Calculated properties

a Si dangling bond (backed by three C) near the interface of SiO2 on the polar faces of 4H-SiC, 0.8 Å into the 4H-SiC from interface 1, the Si face, (0001), of 4H-SiC against SiO2, total charge 0, reaction: Si-H → bare Si + H in a nearby bond by HISS + transition-state theory with a kT/h prefactor (remark: one path at one site in one model; the bonds that change differ from those named; an end point may not be fully relaxed; the reactants have a lower arrangement; a lower spin state wasn't relaxed; the same calculation in HSE06 missed its lab check) => log10 of the zero-point-corrected forward rate per second (at 125 °C) -39.3, log10 of the zero-point-corrected forward rate per second (at 400 °C) -17.8